1. reaction Ir(C2H4)2(Cp)* → Ir(C2H4)2* + (Cp)* on Ir(211): r2SCAN+rVV10//rev-vdW-DF2 (remark: the same calculation in rev-vdW-DF2 missed its lab check; an adsorbate's ring lies on the surface, and has nearly left its metal; the saddle has no imaginary mode on a rigid slab; it probably has a faster way to split) reaction barrier measured from the adsorbed reactant 0.01 eV
2. reaction H2O2* → 2 OH* on Rh(111) precovered with 1.3 hfac per nm², 1.57 nm² cell, hfac: hexafluoroacetylacetonate: rev-vdW-DF2 (remark: this method missed its lab check on clean surfaces' barriers; an adsorbed state may be short-lived; the saddle is mainly another motion than the bond's breaking) reaction barrier measured from the adsorbed reactant 0.02 eV